Computed values

At the r²SCAN level, Sr2ScGaS5 (Cmc21) shows a rms displacement at 298 K (Ga, a) of 0.086 Å, a rms displacement at 298 K (Ga, b) of 0.098 Å, a rms displacement at 298 K (Ga, c) of 0.095 Å, a rms displacement at 298 K (S, a) of 0.089 Å, a rms displacement at 298 K (S, b) of 0.098 Å and a rms displacement at 298 K (S, c) of 0.096 Å.